| compound | method | remark | E_m(S_Ir–V_Ir) along [1-10] [eV] | E_m(S_Ir–V_Ir) along [33-2] [eV] | E_m(S_i) along [1-10], interstitial or interstitialcy [eV] | E_m(S_i) along [33-2], interstitial or interstitialcy [eV] |
|---|---|---|---|---|---|---|
| S transport along the Σ11 (113)/[1-10] symmetric tilt grain boundary in face-centred cubic Ir | r²SCAN | this method missed its lab check | 1.88 | 2.59 | 1.70 | 2.03 |